First-principles data

Within MS-PBEl, a substitutional Se impurity at the Sb site (site 2 of 2) in monoclinic Ga<sub>4</sub>As<sub>3</sub>Sb [Cm] (1 out of 6) (remark: doubtful: it includes the strain energy of another functional's geometry) is found to have a substitution energy of -0.2 eV.
Within PET-MAD-S 1.6 (machine-learned potential), a substitutional F impurity at the B site in orthorhombic MoAlB<sub>4</sub> [Immm] (1 out of 16) is found to have a substitution energy of 0.0 eV.
Ba substituting for La (site 1 of 2) in MgLa3In12 [P4/mmm] (1 in 6) was studied in HSE06, where its substitution energy equals 1.3 eV.
A substitutional Zr impurity at the Nb site in orthorhombic Ti<sub>2</sub>NbB<sub>4</sub> [Immm] (1 out of 5) was studied in SCAN (remark: doubtful: it includes the strain energy of another functional's geometry), where its substitution energy equals -0.3 eV.
Within MACE-MPA-0 (machine-learned potential), a substitutional Al impurity at the Zn site (site 1 of 3) in monoclinic Mg<sub>2</sub>Zn<sub>5</sub>O<sub>7</sub> [C2/m] (1 out of 15) is found to have a substitution energy of -2.5 eV.
A substitutional S impurity at the O site (next to 3 Lu) in hexagonal Y<sub>2</sub>LuScO<sub>6</sub> [P-6m2] (1 out of 18) was studied in PBEsol, where its substitution energy equals 4.5 eV.
Within r2SCAN, Br substituting for Cl in K4MnCl6 [Im-3m] (1 in 18) is found to have a substitution energy of 0.4 eV.
Within PBEsol, Y substituting for La in La2Zn4GaAl3 [C222] (1 in 6) is found to have a substitution energy of 0.3 eV.